Within r2SCAN+rVV10, a (0001)-oriented surface of Co9MoTa2 (P-3m1, trigonal) (t_film = 6.2 Å) is found to have a DOS near E_F (about ±0.2 eV) of 0.790 states/eV per atom, a spin polarization P close to the Fermi level of -39.34 % and a largest local magnetic moment (spin contribution) of 1.363 μ_B.
Within HSEsol, a (110)-oriented surface of Al8Cu3Ag2 (Cmmm, orthorhombic) (t_film = 6.8 Å) (remark: doubtful) is found to have a DOS near E_F (about ±0.2 eV) of 0.308 states/eV per atom.
Within DFT-LDA, Co2Fe2Ge (R-3m, rhombohedral) is found to have a DOS near E_F (about ±0.2 eV) of 0.827 states/eV per atom, a spin polarization P close to the Fermi level of -44.41 % and a largest local magnetic moment (spin contribution) of 2.443 μ_B.
Within r2SCAN+rVV10, a (100)-oriented surface of Ga3NiSr (I4mm, tetragonal) (t_film = 4.3 Å) is found to have a DOS near E_F (about ±0.2 eV) of 0.660 states/eV per atom.
A (001)-oriented surface of Sn2Au (C2/c, monoclinic) (t_film = 8.6 Å) was studied in GGA-PBEsol, where its DOS near E_F (about ±0.2 eV) equals 0.514 states/eV per atom.
Within vdW-DF3-opt2, BaSr2Pd2 (Cmc21) is found to have a DOS near E_F (about ±0.2 eV) of 0.492 states/eV per atom.
A (110)-oriented surface of CuCa3N2O (P4/mmm, tetragonal) (t_film = 9.8 Å) was studied in r²SCAN, where its DOS near E_F (about ±0.2 eV) equals 0.600 states/eV per atom.
WNb2S4Se2 (Cm, monoclinic) was studied in rVV10, where its DOS near E_F (about ±0.2 eV) equals 0.693 states/eV per atom, its Hill shear modulus equals 28.75 GPa, its E_Hill equals 72.79 GPa and its polycrystalline Poisson's ratio ν (Hill average) equals 0.266.